CaO2 [C2/c]
functional: HSE
calculated lowest direct bandgap: 5.84 eV

cerium scandium antimonide (CeScSb2) [R-3m, #166]
functional: r²SCAN
remark: the magnetic order is undecided
max. atomic moment: 1.01 μB
J_s: 0.00 T
absolute spin polarisation at the Fermi level: 0.00 %